DFT (PBE) gives Ru2Cu5Al5 (R3, rhombohedral) (+2% equibiaxial strain in (0001), other strain components zero) a ⟨d_NN⟩ of 2.557 Å, a shortest Ru–neighbor distance in the first coordination shell of 2.518 Å and a distance from ruthenium to the furthest atom in its first coordination sphere of 2.800 Å.